Calculations on the C_i–Cl_Cu defect pair in copper (Cu) (space group Fm-3m) (108-site supercell, 2.74 Å apart, sharing no host neighbours, C beside 5 Cu) with r2SCAN yield a displacement of Cl off the lattice site of 0.72 Å.